wurtzite CuCl (P63mc), (11-20) surface, 5.7 Å film
functional: DFT (PBE)
CBM depth below vacuum: 3.5 eV

WMoSe4, ultrathin sheet
functional: DFT (PBEsol)
CBM depth below vacuum: 3.7 eV

In (I4/mmm), (001) surface, 6.9 Å film
functional: DFT (PBE)
remark: doubtful
mean distance to the closest neighbouring atom: 3.321 Å

Nb2WCN2 (P3m1), (11-20) surface, 7.4 Å film
functional: MACE-MPA-0 (machine-learned potential)
surface energy γ: 2.3 J m⁻²

MoGe (P6/mmm), (10-10) surface, 6.2 Å film
functional: DFT-LDA
work function Φ: 4.6 eV

Ti2Ag, (001)-oriented film, ~12 Å thick, outermost Ti replaced by Hf
functional: DFT (PBE)
near-Fermi-level density of states (DOS, window half-width ≈ 0.2 eV): 1.057 states/eV per atom

LuThAl6 (P-6m2, #187), (11-20)-oriented surface, 15.7 Å thick film
functional: r2SCAN meta-GGA
surface energy γ: 1.4 J m⁻²

Hf3SSe5 (R3), sheet, 1 layer
functional: rev-vdW-DF2
ΔE_f: -1.3 eV/atom

arsenopyrite-type RuSbS, (001)-oriented surface, 8.6 Å thick film
functional: DFT (PBEsol)
mean distance to the closest neighbouring atom: 2.356 Å
vertical distance between the film's topmost and bottommost nuclei: 6.817 Å
separation of the closest pair of atoms: 2.241 Å

rock salt GeTe, (100)-oriented surface, 18.0 Å thick film
functional: DFT (PBEsol)
mean distance to the closest neighbouring atom: 2.791 Å
vertical distance between the film's topmost and bottommost nuclei: 14.87 Å
separation of the closest pair of atoms: 2.750 Å

Mg2GeSiN4 (Pc, #7)
functional: PBE0+D3(BJ)
calculated width of the largest electronic gap close to E_F: 5.578 eV
calculated E_LUMO − E_HOMO: 5.578 eV

CsRbSnBr2Cl4 (I-4m2, #119)
functional: DFT (PBE)
crystallographic density D_x: 3.404 g cm⁻³
mean distance to the closest neighbouring atom: 2.809 Å
a-axis lattice constant: 7.654 Å
unit-cell edge length c: 10.64 Å
mean nearest-neighbour distance of Br: 2.633 Å
mean nearest-neighbour distance of Cl: 2.482 Å

Cd2SeTe (P3m1, #156), (11-20)-oriented surface, 9.1 Å thick film
functional: DFT (PBE)
ionisation energy: 5.6 eV

LiPd7 (Fm-3m, #225), V_Pd× defect (next to 12 Pd), 32-atom host supercell
functional: r2SCAN meta-GGA
mean outward displacement of first-shell atoms from the defect site: -0.050 Å
max. displacement of host atoms: 0.050 Å

PdTeSe (C2/m, #12), (010)-oriented surface, 5.9 Å thick film
functional: DFT (PBE)
work function Φ: 5.0 eV

fluorite-type Al2Cu (Fm-3m), (110) surface, 8.1 Å film
functional: DFT (PBEsol)
near-Fermi-level density of states (DOS, window half-width ≈ 0.2 eV): 0.479 states/eV per atom

ScCu3In2O6 (C2/m, #12), V_Cu× defect (site 1 of 2), 36-atom host supercell
functional: DFT (PBEsol)
calculated width of the largest electronic gap close to E_F: 1.078 eV
calculated E_LUMO − E_HOMO: 0.000 eV

Co4SiGe3 (Cm, #8), (010)-oriented surface, 7.3 Å thick film
functional: DFT (PBEsol)
near-Fermi-level density of states (DOS, window half-width ≈ 0.2 eV): 0.851 states/eV per atom

Hf2TiCN2 (P3m1, #156), Cl_C defect, 1/4 substitution
functional: r2SCAN meta-GGA
remark: doubtful
substitutional energy: 2.4 eV

rock-salt SiC (Fm-3m), (001) surface, 4.1 Å film
functional: PBE+D3
work function Φ: 4.6 eV
observed: SiC (hexagonal (listed as wurtzite), P63mc): work function 4.4 eV

Cd3In2SnO8 (Cm, #8)
functional: MACE-MPA-0 (machine-learned potential)
V/N: 15 Å^3/atom

Cs2BrI (P4/mmm, #123), (110)-oriented surface, 12.4 Å thick film
functional: PBE+SOC
ionisation energy: 4.9 eV

MnCuCdAl (P4mm, #99), (110)-oriented surface, 8.0 Å thick film
functional: DFT-LDA
remark: doubtful: it includes the strain energy of another functional's geometry
surface energy γ: 1.6 J m⁻²

Bi5SbTe3Se6, ultrathin sheet
functional: r2SCAN meta-GGA
calculated E_g: 0.9 eV

NaCrSe2, (11-20)-oriented film, ~8 Å thick, indexed on the ordered crystal's axes, outermost Na replaced by Ag
functional: DFT (PBE)
largest local magnetic moment (spin contribution): 2.859 μ_B

TiNb3Co8 (P-4m2, #115), V_Nb× defect (next to 12 Co and 4 Nb), 24 atoms per supercell, pure elements as reference
functional: DFT (PBE)
remark: doubtful: it includes the strain energy of another functional's geometry
formation energy: 2.2 eV

alpha-CaH2, (100)-oriented surface, 11.8 Å thick film
functional: PBE+D3
CBM depth below vacuum: 2.4 eV

TiAl5 (P-62m, #189)
functional: DFT (PBEsol)
magnetic moment per atom: 0.2 μ_B/atom

Li4GeO4 (Cmcm, #63)
functional: SevenNet-0+D3(BJ) (machine-learned potential)
ΔE_f: -2.1 eV/atom

alpha-Nb2C (Pnma, #62), (100)-oriented surface, 16.3 Å thick film
functional: r2SCAN meta-GGA
work function Φ: 3.2 eV

SnGeN2 (Ima2, #46), (010)-oriented surface, 7.7 Å thick film
functional: DFT (PBEsol)
calculated E_g (direct): 1.877 eV

Ni3In2Bi2 (C2/m, #12), (001)-oriented surface, 5.1 Å thick film
functional: DFT-LDA
work function Φ: 4.4 eV